First-principles data

| compound | system | method | remark | tungsten 4f7/2 electron binding energy below the Fermi level after calibration against a single experimental peak [eV] | W 4f7/2 core-level shift with respect to the substrate line [eV] | initial-state contribution to the substrate-referenced tungsten 4f7/2 binding-energy shift [eV] | W 4f7/2 final-state shift vs. the substrate line [eV] |
|---|---|---|---|---|---|---|---|
| bare W(110) | surface W atom (bonded to H and 10 W, and to S of the adsorbate; 0.1 Å above the adsorbate-free surface's top heavy atom) beside reacted MeSH (split into CH3S (on W) and H (on W)), coverage 0.88 per nm² | r2SCAN ΔSCF on r2SCAN+rVV10 geometries | its lab check passed, but had no case like this; other products may be lower | 31.33 | -0.06 | 0.10 | -0.16 |